First-principles data

formula  symmetry  theory  result
Y2CuZn  P4/mmm  DFT-r2SCAN  modulus of elasticity in shear 35.1 GPa; Young's modulus of elasticity 90.2 GPa; Poisson ratio 0.28; ρ 5.87 g/cc; modulus of hydrostatic compression 69.3 GPa; A^U 0.16
KCuP3O9  P1  DFT-r2SCAN  formation energy -2.15 eV per atom